intermetallic SrMg$_{6}$AlIn (P4mm)
functional: DFT (PBEsol)
ΔH$_{f}$: -0.11 eV/atom

Cu3Zn (P63/mmc)
functional: DFT (PBEsol)
ΔH$_{f}$: -0.07 eV/atom
measured: Cu3Zn (phase not stated): formation enthalpy -30.1 kJ/mol (298 K)

Zn$_{4}$HgS$_{3}$Se$_{2}$ (Imm2)
functional: PET-OMat-S+D3(BJ) (machine-learned potential)
ΔH$_{f}$: -0.64 eV/atom

quaternary Heusler SnCoFeTi
functional: SOGGA
remark: doubtful: it includes the strain energy of another functional's geometry
ΔH$_{f}$: -0.39 eV/atom

Ca$_{2}$LaInSe$_{4}$ (calcium lanthanum indium selenide) (P2/m)
functional: hybrid DFT (HSE06)
ΔH$_{f}$: -1.80 eV/atom

LaAgCuGe$_{2}$ (lanthanum silver copper germanide) (I-4m2)
functional: DFT (LDA)
remark: doubtful: it includes the strain energy of another functional's geometry
ΔH$_{f}$: -0.50 eV/atom

intermetallic NbPt$_{3}$Al$_{2}$ (P4/mmm)
functional: DFT (PBEsol)
ΔH$_{f}$: -0.86 eV/atom

Sc$_{2}$S (scandium sulfide) (P4/nmm)
functional: DFT (PBEsol)
ΔH$_{f}$: -1.33 eV/atom

ScY$_{5}$AsS$_{5}$ (P1)
functional: r²SCAN+SOC
ΔH$_{f}$: -2.20 eV/atom

ordered Hf$_{0.5}$Zr$_{0.5}$N (P-6m2)
functional: DFT (r2SCAN)
ΔH$_{f}$: -1.88 eV/atom

intermetallic TiVMo$_{2}$Pd$_{2}$ (Imma)
functional: DFT (PBEsol)
ΔH$_{f}$: -0.30 eV/atom

Ag2CuIn4 (C2/m)
functional: r²SCAN+SOC
remark: doubtful: it includes the strain energy of another functional's geometry
ΔH$_{f}$: -0.03 eV/atom

HfZr3Co4Ni4In4 (P-43m)
functional: SevenNet-l3i5 (machine-learned potential)
ΔH$_{f}$: -0.36 eV/atom

intermetallic IrCo$_{3}$ (P-6m2)
functional: DFT (r2SCAN)
remark: doubtful: it includes the strain energy of another functional's geometry
ΔH$_{f}$: 0.05 eV/atom

InAl2P2As (Cm)
functional: DFT (LDA)
remark: doubtful: it includes the strain energy of another functional's geometry
ΔH$_{f}$: -0.44 eV/atom

LiSb$_{3}$O$_{4}$Cl$_{2}$ (Amm2)
functional: r²SCAN+rVV10
ΔH$_{f}$: -1.55 eV/atom

Pb$_{8}$S$_{4}$TeSe$_{3}$, two-dimensional (2D) nanosheet
functional: DFT (LDA)
remark: doubtful: it includes the strain energy of another functional's geometry
ΔH$_{f}$: -0.36 eV/atom

YSeF (P63/mmc)
functional: r²SCAN+SOC
ΔH$_{f}$: -3.18 eV/atom

SrMnIrP2 (I-4m2)
functional: DFT (r2SCAN)
remark: doubtful: it includes the strain energy of another functional's geometry
ΔH$_{f}$: -0.84 eV/atom

ordered Hf$_{0.75}$Ti$_{0.25}$Se$_{2}$ (R-3m)
functional: DFT (LDA)
remark: doubtful: it includes the strain energy of another functional's geometry
ΔH$_{f}$: -1.29 eV/atom

intermetallic TaNb$_{2}$W$_{3}$Al$_{2}$ (C2)
functional: PET-OMAD-S (machine-learned potential)
ΔH$_{f}$: -0.10 eV/atom

intermetallic ZrTiSn (I4/mmm)
functional: DFT (PBEsol)
ΔH$_{f}$: -0.50 eV/atom

PtPd$_{3}$P$_{2}$Te$_{6}$ (P-3m1)
functional: MACE-MPA-0 (machine-learned potential)
ΔH$_{f}$: -0.24 eV/atom

Sr2Pb4TeSe5 (C2/m)
functional: hybrid DFT (HSE06)
ΔH$_{f}$: -1.11 eV/atom